crystal & symmetry & system & functional & remark & result & measured \\
\hline
In₂Hf₂O₇ & Fd3̄m & external pressure of 6 GPa & GLLB-SC & - & calculated band gap 2.32 eV & - \\
Pb₂SSe & - & two-dimensional crystal & DFT (LDA) & - & calculated band gap 1.21 eV & - \\
TiSiO₄ & Cmmm & [100] axis strained uniaxially by +2.4% & DFT-PBE & - & energy relative to the unstrained cell 6.089 meV/atom; uniaxial stress, positive in tension 8.876 GPa & - \\
eta2-AlCu & - & +1.6% uniaxial deformation along [100], cell otherwise fixed & DFT-PBEsol & - & density of states within about 0.2 eV of the Fermi level 0.207 states/eV per atom; energy relative to the unstrained cell 2.140 meV/atom; uniaxial stress, positive in tension 3.055 GPa & - \\
Nb₃V₃GaGe & R3 & - & PET-OMAD-S (machine-learned potential) & without LO-TO splitting & highest zone-center phonon 233 cm⁻¹ & - \\
InGaSc₂N₄ & P3m1 & - & DFT-PBEsol & - & calculated smallest direct gap 1.278 eV & - \\
SrAg₂Hg & Cmcm & +3.6% uniaxial deformation along [001], cell otherwise fixed & r²SCAN+SOC & - & density of states within about 0.2 eV of the Fermi level 0.410 states/eV per atom & - \\
BaIn₂ & P4/nmm & - & RPBE & - & bulk modulus 26 GPa & - \\
Ga6AlP3As4 & R3m & - & DFT-PBEsol & - & calculated smallest direct gap 0.932 eV & - \\
Na5Cl4Br & R-3m & +1.2% biaxial strain in the (0001) plane & PET-MAD-S 1.6+D3(BJ) (machine-learned potential) & - & volume 22.4 Å³ per atom & - \\
Pb₃GeO₅ & I4/mcm & - & DFT-PBEsol & - & formation energy -1.28 eV per atom & - \\
Pb₂ZrTiO₆ & P4mm & - & DFT-PBE & - & formation energy -2.38 eV per atom & - \\
SrCaZr2O6 & P4/mmm & - & DFT-PBEsol & - & formation energy -3.29 eV per atom & - \\
hexagonal NiSe & P6₃/mmc & external pressure of 2.5 GPa & DFT-r2SCAN & - & lattice constant a 3.631 Å; lattice constant c 5.221 Å; density 7.667 g/cm³; mean distance to the nearest neighbour 2.470 Å; shortest distance from Ni to its first shell of neighbours 2.470 Å; longest distance from Ni to its first shell of neighbours 2.611 Å & NiSe (NiAs type (β), P63/mmc) at ambient pressure: a = 3.67, c = 5.34 Å (X-ray powder diffraction); NiSe (hexagonal, P63/mmc) at ambient pressure: density 7.2 g/cm³ (298 K) \\
CuScPCl & R3m & - & vdW-DF & doubtful & density of states within about 0.2 eV of the Fermi level 0.918 states/eV per atom & - \\
GeSi₅ & Imm2 & [001] axis strained uniaxially by +2% & CHGNet 0.3.0 (machine-learned potential) & - & energy relative to the unstrained cell 1.222 meV/atom; uniaxial stress, positive in tension 0.920 GPa & - \\